First-principles data

r2SCAN predicts that a (100)-oriented surface of Ti<sub>2</sub>In<sub>5</sub> [P4/mbm] (terminated by half a plane of In, with In and Ti beneath) has a magnetization integrated within the sphere around each topmost Ti atom of 1.04 μB. r2SCAN+rVV10 with HSE06 band edges predicts that an oxygen-on-tellurium substitution (O<sub>Te</sub>) in CaTe<sub>2</sub> [Pa-3] has a PL FWHM (300 K, hole capture, initial charge -2) of 0.37 eV. r2SCAN+rVV10 with HSE06 band edges predicts that In2AlAs3 [I-4m2] has a p-type pinning level above the valence band edge of -0.50 eV and an E<sub>C</sub> − E<sub>F</sub> at the n-type dopability limit of -0.67 eV. r2SCAN gives the beryllium–magnesium complex (Be<sub>In</sub>–Mg<sub>In</sub>) in indium phosphide (InP) a (0/2−) defect level above the top of the valence band of 0.00 eV. r2SCAN+rVV10 with HSE06 band edges predicts that the cadmium vacancy (V<sub>Cd</sub>) in Mg<sub>2</sub>Cd<sub>3</sub>Se<sub>5</sub> [I-4m2] (4e (0, 0, 0.2), under optimal growth conditions for forming this defect) has a defect formation energy at mid-gap of 1.87 eV. HSE06 gives a randomly mixed alloy of AgIn<sub>0.9</sub>Al<sub>0.1</sub>O<sub>2</sub> [R-3m] a calculated band gap including spin-orbit coupling of 1.69 eV, a lowest direct bandgap E<sub>g</sub>^dir at the computed k-points of 2.69 eV and a calculated band-gap bowing of 0.36 eV. r2SCAN with HSE06 band edges predicts that an arsenic-on-oxygen substitution (As<sub>O</sub>) in alpha-alumina [R-3c] (remark: further charges may be stable) has a ZPL (h⁺ capture at q = -1) of 4.84 eV, a lattice reorganization energy λ (h⁺ capture, initial q = -1) of 1.17 eV, a mean phonon energy E<sub>ph</sub> for capture of a hole by the -1 charge state of 85 meV, a S (Huang–Rhys, lower bound) for h⁺ capture at q = -1 of 13.8, a classical hole capture barrier (q = -1) of 2.88 eV and a peak emission energy E<sub>em</sub> for hole capture at charge -1 (if radiative) of 3.67 eV. HSE06 predicts that the (110) surface of AgMg2GaTe4 [I-42m] (ending in Te over 2 Mg, from the bulk band edges) has an IP of 5.9 eV.